Mg3Zn2CdS3Se3 (P31m) / DFT-PBEsol / compression modulus: 58 GPa
KTl2Bi3S6 (C2/m) / DFT-PBEsol (remark: doubtful: it relaxed to a cell whose proportions differ from the given one's by over 8%) / compression modulus: 46 GPa
ordered W<sub>0.125</sub>Mo<sub>0.875</sub>N (P-6m2) / SevenNet-l3i5 (machine-learned potential) / compression modulus: 377 GPa
Na<sub>3</sub>AgLi<sub>4</sub>Se<sub>4</sub> (P-43m) / PET-OMat-S (machine-learned potential) / compression modulus: 32 GPa
Zn4Te3Se (P-43m) / PBE+D3(BJ) / compression modulus: 52 GPa
Ta2NbTe6 (Cm) / PET-OMAD-S (machine-learned potential) / compression modulus: 43 GPa
YScGa2O6 (R3) / DFT-PBEsol / compression modulus: 180 GPa
InGa2AlSb2As2 (Cm) / SevenNet-l3i5 (machine-learned potential) / compression modulus: 48 GPa